Computed values

* ordered Al0.5In0.25Ga0.25Te0.25Se0.75 (Pm): PBE0 (remark: doubtful: it includes the strain energy of another functional's geometry) ΔE_mix vs. R3m In3GaTeSe3 and R3m Al3GaTeSe3 -10.01 meV per atom
* ordered Al0.125In0.625Ga0.25Te0.25Se0.75 (Pm): PBE0 (remark: doubtful: it includes the strain energy of another functional's geometry) ΔE_mix vs. R3m In3GaTeSe3 and R3m Al3GaTeSe3 -2.611 meV per atom